When gaseous Cu(dmae)2 (name: bis(2-dimethylaminoethoxo)copper) is calculated with B2GP-PLYP-D3(BJ)//ωB97X-D3(BJ) (remark: not checked against measurements; the double hybrid and the other functionals disagree; an electronic state is unsure), the vertical detachment energy (VDE) of the structurally rearranged anion is 3.50 eV.
When the reaction Si-O + HCl → Si-Cl + H-O of one molecule with one Si-O bond in a-SiOCN (11 at.% H, Si<sub>40</sub>O<sub>40</sub>N<sub>18</sub>C<sub>10</sub>H<sub>14</sub> supercell) (lowest obtained in a survey of bonds of the same type) is calculated with r2SCAN on r2SCAN+rVV10 geometries (remark: barely checked against measurements; the glass is a bond-switching model; probably about 0.2 eV too low, to judge by coupled cluster on molecules), the TS energy (relative to the isolated molecule and bare glass) is 0.65 eV.
When the gas-phase reaction Mo(N(CH3)2)4 + cyclo[NHSiH2NHSiH2] → Mo(cyclo[NSiH2NHSiH2])(N(CH3)2)3 + HN(CH3)2 (second reactant: a molecular model of a silazane ring of two Si; surface modeled: silicon nitride) is calculated with PW6B95-D3(BJ)//ωB97X-D3(BJ) (remark: not checked against measurements; a structure keeps a stray imaginary mode), the singlet TS enthalpy relative to isolated reactants (T = 298 K) is 41.3 kJ mol⁻¹.
We ran r2SCAN+rVV10 on a free-standing α-PbO<sub>2</sub>-type (Pbcn) GeO<sub>2</sub>(110) slab with 4 cation layers (H<sub>2</sub>O adsorbed on both surfaces at 3 per 33 Å² each, indexed to lattice parameters 4.3, 5.3 and 4.8 Å) (remark: not checked against measurements) and found that its mean q<sub>Bader</sub> of H<sub>2</sub>O at the surface (cation coordination number 0) is 0.02 e.
We ran HSE06 on r2SCAN geometries on an In atom (neighbours O at 2.16, 2.23, 2.24, 2.27 and 2.29 Å; H at 1.86 Å; nearest metal Zn at 3.16 Å; 1.86 Å from the defect) at an O vacancy holding one H (charge +1; as H on metal; the missing O was bonded to 2 In and 2 Zn; nearest metals Zn at 2.2 Å, Zn at 2.3 Å, In at 2.3 Å, In at 2.6 Å and In at 3.0 Å) in amorphous In-Zn oxide (In:Zn = 2:1) (remark: such values missed their lab check, which had only other elements; a learned potential made the glass) and found that its quadrupole coupling constant C_Q of ¹¹⁵In is -178 MHz and its quadrupolar asymmetry is 0.82.
We ran PBEsol on r2SCAN geometries on Zn diffusion via vacancies in Ti<sub>3</sub>SiC<sub>2</sub> (#194) (occupying the Si lattice site, associated with a missing Si atom) (remark: not checked against measurements) and found that its vacancy–solute binding energy, positive for attraction is -0.01 eV.
We ran PBEsol on the band of the wag of SiH2 bonded to C and Ge (mixed with the rock of CH3 bonded to Si; Si-C stretch of CH3 bonded to Si; one mode per cell) at the reacting site after the step SiH3CH3(g) → SiH2CH3* + H* (at the two atoms of one dimer (bare Si and bare Ge)) on bare Si(001) slab with the (2×1) reconstruction (slab model with a cell area of 2.4 nm²) (remark: not checked against measurements; the product may have lower forms; rough, from few k-points) and found that its IR intensity per cell summed over both in-plane directions is 28 km/mol.
When SiH<sub>3</sub>OC(CH<sub>3</sub>)(CHC(CH<sub>3</sub>)(O))* → acac* + SiH<sub>3</sub>* over NiSi(010), Ni/Si termination, axes b < a < c (acac: acetylacetonate) is calculated with harmonic transition-state theory on optB88-vdW//rev-vdW-DF2 (remark: the same calculation in rev-vdW-DF2 missed its lab check on barriers; a pose with a barely broken bond is lower), the log10(k<sub>rev</sub>/s⁻¹) at 300 °C, per site at unit coverages is 3.2.
We ran ωB97M-V/SMD//B3LYP-D4 on the second intermediate in the aqueous oxidation of the Si-Si bond of SiF3-SiH2F (a cluster model of silicon) by H2O2 (3 further explicit waters, etchant at 1 mol/L, multistep oxidation; at this point: with the bond whole) and found that its Si-Si WBO (bond to leaving group) is 0.86, its q<sub>IAO</sub>(central Si) is 1.57 e and its partial charge on the leaving silicon from intrinsic atomic orbital analysis is 0.90 e.
When an O atom (bonded to 1 In and 2 Zn; 2.51 Å from the defect) at an O vacancy holding one H (charge -1; as H on metal; the missing O was bonded to 2 In, 1 Ga and 1 Zn; nearest metals Ga at 2.1 Å, In at 2.2 Å, Zn at 2.2 Å, In at 2.4 Å and Zn at 3.2 Å) in amorphous In-Ga-Zn oxide (In:Ga:Zn = 1:3:2) is calculated with HSE06 on r2SCAN geometries (remark: such values missed their lab check; a learned potential made the glass; it may ionize in a larger cell; metals trap two of the electrons, and in HSE06 such forms are almost never as stable as charge +1), the nuclear quadrupole coupling constant C_Q of ¹⁷O is 4.36 MHz.
We ran rev-vdW-DF2 on near-surface P migration away from the bulk at stepped Rh(211) (1.4 P per nm², outward diffusion, most stable site at 2.15–4.3 Å depth to most stable site on the surface) (remark: not checked against measurements; a host atom moved far off its site; metastable, as a structure with a displaced host atom lies lower; a lower route may have been missed; not the effective barrier, as the route passes a lower minimum that would trap the atom) and found that its energy of the saddle point relative to the starting site, without zero-point energy is 0.73 eV.
We ran rev-vdW-DF2 on Zr(CH<sub>3</sub>)F<sub>3</sub>_ads + H_ads → ZrF<sub>3</sub>_ads + CH<sub>4</sub>_ads on the Al-terminated D023-ZrAl<sub>3</sub>(110) surface (remark: the saddle is only one stage's, and another may be higher; DFT didn't follow the whole path) and found that its length of the breaking Zr-C bond in the transition state is 2.39 angstrom, its r(C···H) of the newly forming bond in the transition structure is 1.49 angstrom, its magnitude of the imaginary frequency at the transition state in the rigid-slab approximation is 1017 1/cm, its net Bader charge of the adsorbate at the transition state is -1.53 e and its zero-point vibrational energy correction to the forward reaction barrier is 0.00 eV.
We ran r2SCAN+rVV10 on the 180° domain wall on (010) in polar orthorhombic (Pca21) Hf0.5Zr0.5O2 (with the tetragonal pattern kept and the polar layers shifted by half a cell, cations ordered in planes that alternate along a) (remark: not checked against measurements) and found that its γ<sub>DW</sub> is 341.8 mJ/m², its energy barrier for collective wall migration by one step (O remains in its cation tetrahedron) is 90.6 mJ/m², its threshold electric field for barrierless motion of the entire domain wall at 0 K (O stays in its cation tetrahedron) is 4.4 MV/cm, its difference in polarization between the two sides of the wall, O staying in its cation tetrahedron is 108.0 μC cm⁻² and its domain-wall expansion (wall-normal) is 8 pm.
When the Ti(0001) slab with a single Nb-for-Ti substitution at 4.5 Å depth is calculated with rev-vdW-DF2 (remark: magnetic, but relaxed without spin), the signed vertical distance of Nb above the clean slab's top atoms is -4.49 angstrom, the off-site displacement of Nb is 0.04 angstrom, the closest niobium–titanium contact distance is 2.89 angstrom, the Bader effective charge of Nb is -1.45 e and the maximum relaxation distance of any host atom is 0.06 angstrom.
We ran optB88-vdW//rev-vdW-DF2 on the step Ru(OH)* + H* → Ru* + H<sub>2</sub>O* on the Al/Ru-terminated RuAl(110) surface (remark: the same calculation in rev-vdW-DF2 missed its lab check; the saddle is only one stage's, and another may be higher; DFT didn't follow the whole path) and found that its activation energy E<sub>a</sub> (reference: reactants adsorbed separately) is 1.40 eV.
We ran LAK on r2SCAN geometries on an O atom (bonded to 1 In and 2 Ga; 1.95 Å from the defect) at interstitial H (charge -1; as a hydroxyl; nearest metals Ga at 2.5 Å, In at 2.7 Å, Ga at 2.8 Å, Ga at 3.0 Å and In at 3.1 Å) in amorphous oxide of In and Ga in the atomic ratio 1:2 (remark: such values missed their lab check; a learned potential made the glass; metals trap two of the electrons, and in HSE06 such forms are almost never as stable as charge +1) and found that its nuclear quadrupole coupling constant C_Q of ¹⁷O is 4.52 MHz.
We ran r2SCAN on HSE06 geometries on Sc substituting for Sn (Sc<sub>Sn</sub>) in rutile SnO<sub>2</sub> (#136) (charge 0, spin 1/2, about Cs symmetry, nucleus: Sc with 6 O at 2.02 to 2.26 Å, part of the defect, 2.26 Å from the atom with the most spin) (remark: transition-metal guests' couplings missed their lab check) and found that its scandium-45 isotropic hyperfine constant is -12.0 MHz and its b(⁴⁵Sc) (where A<sub>∥</sub> = a + 2b) is 0.31 MHz.
When the band of the antisymmetric Mo-C stretch of C bonded to Mo and O (3 modes per cell) at the reacting site after the step Mo(CO)6 → Mo(CO)5* + CO* on bare Cu(111) (0.9 nm² cell) is calculated with PBEsol (remark: such values missed their lab check in r2SCAN+rVV10; the product may have lower forms), the intensity-weighted band center in the harmonic approximation is 400 1/cm.
When one Se atom on free-standing graphene with a trivacancy (at the saddle point for passage through the sheet) is calculated with rev-vdW-DF2 on r2SCAN+rVV10 geometries (remark: bonds of the sheet break open), the net magnetic moment is 1.94 μ_B.
When an As dangling bond (backed by two Ga) with O in place of the As near the interface of Al2O3 on As-terminated GaAs(001) (0.7 Å into the GaAs from interface 1, the upper As-terminated (001) face of GaAs against Al2O3) is calculated with TASK (remark: one site in one model; one charge is only metastable; the carrier is trapped on other atoms nearby; the same calculation in HSE06 missed its lab check), the defect transition level (+1/0) above E<sub>V</sub> of GaAs is -0.27 eV.
We ran HSE06 on a La–Cu defect pair (La<sub>Hf</sub>–Cu<sub>i</sub>) in monoclinic HfO<sub>2</sub> (#14) (overall spin moment 0 μB when the defect charge is 0, 1 μB when it is -1, metastable arrangement when it is 0) (remark: one charge is never the lowest (negative U); the host also self-traps holes; such energies were too low in their lab check) and found that its vertical PL energy, valence band hole captured by the defect at q = -1 is 3.90 eV.
When aqueous-phase Si–Si bond scission in the SiH<sub>2</sub>F-SiH<sub>3</sub> cluster model of Si through acid hydrolysis by H<sub>3</sub>O⁺ (3 additional explicit water molecules, 1 M etchant, associative mechanism) is calculated with ωB97M-V/SMD//B3LYP-D4 (remark: this method missed its lab check; the change with temperature is unreliable; probably too high, as the hydronium must stay beside the bond), the effective activation Gibbs energy at 80 °C (maximum rise above the lowest preceding minimum, reactants included) is 165.5 kJ mol⁻¹, the log10 of the Eyring rate constant per bond (s⁻¹) at 80 °C and 1 M etchant is -11.6, the effective activation Gibbs energy at 160 °C (maximum rise above the lowest preceding minimum, reactants included) is 181.5 kJ mol⁻¹ and the log10 of the Eyring rate constant per bond (s⁻¹) at 160 °C and 1 M etchant is -8.9.
When a freestanding 0.51-nm-thick (100)-oriented thin film of ScAl (#221) (3 atomic layers, symmetric Al termination) is calculated with RPBE on rescaled r2SCAN geometries (remark: not checked against measurements), the energy ΔE above the bulk crystal at T = 0 K with Al metal as the reservoir for atoms in excess of stoichiometry is 0.551 eV per atom and the nominal-area surface energy γ (0 K, excess atoms at the chemical potential of bulk Al metal) is 1.14 J/m².
We ran DD-r2SCAN on interstitial O in monoclinic ZrO2 (P21/c) (net spin 1 μB at charge +1 and 0 μB at charge 0) (remark: one charge is never the lowest (negative U); the host also self-traps holes; such values missed their lab check) and found that its E<sub>opt</sub> (vertical), hole photoionization to the valence band from charge +1 is 3.12 eV.